Simulation summary

Sr2PdCu intermetallic (P2_1/m, No. 11) was studied in r²SCAN+rVV10, where its volume equals 27.2 Å³/atom.
Within DFT-r2SCAN, Fe3CoGa (R-3m) is found to have a volume of 11.8 Å³/atom.